DFT results

compound & space group & system & functional & remark & result \\
\hline
SrRhCoSi2 & I-4m2 & Ni_Si center, 1 in 10 & rVV10 & - & density of electronic states g(E) within roughly 0.4 eV on either side of the Fermi level 0.537 states/eV per atom \\
Hf10Ge7 & P-31m & neutral V_Hf center (site 2 of 3), 34-atom cell & HSE06 & - & density of electronic states g(E) within roughly 0.4 eV on either side of the Fermi level 0.457 states/eV per atom \\
YRhAuAg & Pmmm & neutral Ag_Rh center, 32-atom cell & r2SCAN & - & density of electronic states g(E) within roughly 0.4 eV on either side of the Fermi level 0.397 states/eV per atom \\
CuAl4 & I4/mmm & Ge_Al center (next to 12 Al), 1 in 20 & optB88-vdW & - & density of electronic states g(E) within roughly 0.4 eV on either side of the Fermi level 0.326 states/eV per atom \\
WP2 & C2/m & neutral P-on-W antisite, 36-atom cell & HISS & doubtful: the average over energy may be far from the value at the Fermi level itself, and can even change the other way & density of electronic states g(E) within roughly 0.4 eV on either side of the Fermi level 0.186 states/eV per atom \\
MoVSe2Te2 & P3m1 & Ga substituting for Mo, 1 in 4 & r2SCAN & doubtful & density of electronic states g(E) within roughly 0.4 eV on either side of the Fermi level 0.352 states/eV per atom; spin polarization P close to the Fermi level 21.75 %; cell spin magnetic moment 4.971 μB; max. atomic spin moment ms 1.223 μB \\
MoCoGa & I4mm & neutral Mo-on-Ga antisite, 27-atom cell & HISS & - & density of electronic states g(E) within roughly 0.4 eV on either side of the Fermi level 0.310 states/eV per atom; spin polarization P close to the Fermi level -28.45 %; max. atomic spin moment ms 1.802 μB \\
Zr3In & P63/mmc & neutral In_Zr center (site 2 of 2), 32-atom cell & r2SCAN & doubtful: the average over energy may be far from the value at the Fermi level itself, and can even change the other way & density of electronic states g(E) within roughly 0.4 eV on either side of the Fermi level 0.912 states/eV per atom \\
ordered Sn0.1875Ge0.8125 & Cm & neutral V_Sn center (site 3 of 3), 48-atom cell & HSE06 & doubtful: a label or description may not fit the structure that was computed & density of electronic states g(E) within roughly 0.4 eV on either side of the Fermi level 0.116 states/eV per atom \\
LaPt4Zn & F-43m & - & PBEsol & - & density of electronic states g(E) within roughly 0.4 eV on either side of the Fermi level 0.411 states/eV per atom \\
Mg3Zr4 & P63/m & Sn_Mg center, 1 in 12 & r²SCAN+SOC & - & density of electronic states g(E) within roughly 0.4 eV on either side of the Fermi level 0.767 states/eV per atom \\
Ru3CuAl8 & Immm & - & r2SCAN & - & density of electronic states g(E) within roughly 0.4 eV on either side of the Fermi level 0.228 states/eV per atom \\
Mo4GaS8 & F-43m & - & LDA & - & density of electronic states g(E) within roughly 0.4 eV on either side of the Fermi level 0.528 states/eV per atom; max. atomic spin moment ms 0.000 μB \\
ScCu6Si2 & P4/mmm & - & HSE06 & - & density of electronic states g(E) within roughly 0.4 eV on either side of the Fermi level 0.278 states/eV per atom \\
MgYAl4 & P-3m1 & Au_Mg center, 1 in 6 & HSE06 & - & density of electronic states g(E) within roughly 0.4 eV on either side of the Fermi level 0.366 states/eV per atom \\
Li3SrNb4O12 & Im-3 & S_O center, 1 in 24 & r2SCAN & - & density of electronic states g(E) within roughly 0.4 eV on either side of the Fermi level 0.165 states/eV per atom \\